Computed values

[PET-OMat-S (machine-learned potential)] RbFeSe2 in C2/c, phosphorus on the selenium site, substitution level 1/16: substitution energy = 0.83 eV
[r²SCAN] NiAs-type PtSn, manganese on the platinum site, 6.25% Mn doping: DOS within ~0.4 eV of E_F = 0.383 states/eV per atom, near-E_F spin polarization = -5.09 %, net spin magnetic moment per cell = 3.239 μB, maximum local spin moment = 3.682 μB